formula, space group, system, lab value, functional, remark, result
ZrCoNiSi2, I-4m2, "+2% uniaxial strain along [001], other dimensions held", -, r2SCAN, -, magnetization M 0.26 μ_B/atom
GeSb2Se2Te2, R-3m, +1% biaxial strain in the (10-10) plane, -, PET-OMat-S (machine-learned potential), without LO-TO splitting, highest optical phonon frequency at Γ 178 1/cm
CuMg3Zn2, Amm2, -, -, PET-OMat-S (machine-learned potential), -, frequency of the lowest Γ-point optical mode (negative values denote imaginary frequencies) 66.34 1/cm
Zn₃Ta₂O₈, "Cmce, #64", -, -, PET-OMAD-S (machine-learned potential), -, B_0 115 GPa
Ru₂C, "Pnnm, #58", -, -, r2SCAN, -, formation energy from the elements 0.29 eV per atom
SrCdCu₂As₂, "P3̄m1, #164", -, -, PET-OMat-S (machine-learned potential), -, B_0 66 GPa
AgIn₂AsS₂, "I4̄m2, #119", at 4 GPa, -, PBE0, -, calculated bandgap 1.58 eV
LiAgSc₂S₄, "I4̄, #82", -, -, HSE06, -, calculated bandgap 3.04 eV
MgCdSTe, "P3m1, #156", +0.5% uniaxial strain along [0001], -, PBEsol, without LO-TO splitting, highest optical phonon frequency at Γ 341 1/cm
RbZn₄P₂As, "P4/mmm, #123", -, -, HSE06, -, calculated bandgap 0.96 eV
TaMo₅, "P3̄m1, #164", -, -, r2SCAN, -, ab-plane electron-phonon resistivity at 300 K 5.043 μΩ cm; e-ph resistivity at 300 K (I ∥ c) 4.880 μΩ cm; electron-phonon interaction constant lambda 0.290; electronic MFP λ_e (T = 300 K) 16.70 nm
LaNiZnGe, "R3m, #160", -, -, r2SCAN, -, ab-plane electron-phonon resistivity at 300 K 39.24 μΩ cm; e-ph resistivity at 300 K (I ∥ c) 101.2 μΩ cm; electron-phonon interaction constant lambda 0.785; electronic MFP λ_e (T = 300 K) 3.792 nm
Zr₂N, "Pnnm, #58", -, -, HSE06, -, formation energy from the elements -1.35 eV per atom
VS₂, "R3m, #160", -2.4% uniaxial strain along [1-100], -, HISS, -, max. atomic spin moment m_s 1.109 μB
zinc blende MgSe, -, +1.6% biaxial strain in the (001) plane, "unstrained MgSe (zinc blende, F-43m): band gap = 4.05 eV (300 K)", HSE06, -, calculated bandgap 3.53 eV
CaPdZnGe, "R3m, #160", -, -, r2SCAN, -, density of states N(E) averaged over approximately E_F ± 0.2 eV 0.438 states/eV per atom; average Fermi velocity 5.896 10⁵ m/s; polarization-averaged intraband plasma energy 4.796 eV; ab-plane unscreened plasma frequency 5.168 eV; unscreened plasma frequency along c 3.947 eV; directionally averaged resistivity–mean free path product 14.60 10⁻¹⁶ Ω m²
ZrTi₄C₅, "I4/m, #87", -, -, HSE12s, -, calculated bandgap 0.00 eV
Ta₆C₅, "C2/m, #12", "+2% biaxial strain in the (001) plane, other dimensions held", -, r2SCAN, -, density of states N(E) averaged over approximately E_F ± 0.4 eV 0.322 states/eV per atom; strain energy 18.85 meV atom⁻¹; average in-plane stress (tensile positive) 11.95 GPa
Ti2Mg, I4/mmm, -, -, r2SCAN, -, average volume per atom 18.8 A^3/atom
Pt₃Pd₃Ag₃CdIn₂, "Cmm2, #35", -, -, MS-B86bl, -, density of states N(E) averaged over approximately E_F ± 0.4 eV 0.287 states/eV per atom
Pb4Mg3Se2Te5, R3m, -, -, AK13, -, harmonic average of the effective mass of holes over crystal directions 1.625 m_e
Cd₂Si₂P₃As, "C2, #5", -, -, PBEsol, doubtful, static dielectric constant ε_0 14.0
Ba₂Sr₂InGa₃Al₄, "I4mm, #107", -, -, PBEsol+D3, -, formation energy from the elements -0.41 eV per atom
RaB₂H₆, "R3m, #160", -, -, r2SCAN, -, harmonic average of the effective mass of holes over crystal directions 1.239 m_e
Co₂Ag₃, "R3̄m, #166", -, -, PBEsol, -, elastic tensor component C13 88.30 GPa; elastic tensor component C33 231.6 GPa; elastic tensor component C44 41.71 GPa; max. atomic spin moment m_s 1.798 μB; polycrystalline Poisson's ratio ν (Hill average) 0.342; longitudinal sound velocity v_l (polycrystalline) 4.630 km/s
YTiWIr₂, "I4̄m2, #119", -, -, PBEsol+DMFT, -, max. long-lived d moment (PM state) 0.078 μB; maximum short-time (τ = 0) d-shell moment 1.572 μB; quasiparticle mass enhancement 1.037
CrB-type TaB, -, -, -, rSCAN, -, density of states N(E) averaged over approximately E_F ± 0.2 eV 0.203 states/eV per atom; average Fermi velocity 6.689 10⁵ m/s
BaSrCo₂Ga₂Sn₄, "Amm2, #38", -, -, r2SCAN+rVV10, -, average volume per atom 22.9 A^3/atom
Cu₂Zn₄AlSi, "P6̄m2, #187", -, -, r2SCAN, -, density of states N(E) averaged over approximately E_F ± 0.2 eV 0.271 states/eV per atom
Sr₂EuCaMg₂, "I4/mmm, #139", -, -, MACE-MPA-0 (machine-learned potential), not the ground state, elastic tensor component C44 17.35 GPa; polycrystalline Poisson's ratio ν (Hill average) 0.245; longitudinal sound velocity v_l (polycrystalline) 3.125 km/s; transverse elastic wave velocity in the polycrystal 1.817 km/s; elastic Debye temperature θ_D 176.7 K
SrHOBr, P63mc, -, -, HSE06, -, calculated E_g^dir 5.779 eV
Li2ZnBr2Cl2, Cmm2, -, -, PET-OMAD-S+D3(BJ) (machine-learned potential), -, G_Hill 8.04 GPa; aggregate Young's modulus Y (VRH) 21.31 GPa; Γ-point frequency of the computational cell's topmost phonon branch 398.8 1/cm; mixing energy relative to Li₂ZnBr₄ and Li₂ZnCl₄ in the P4̄2m structure 0.267 meV atom⁻¹; polycrystalline Poisson's ratio ν (Hill average) 0.326; longitudinal sound velocity v_l (polycrystalline) 3.107 km/s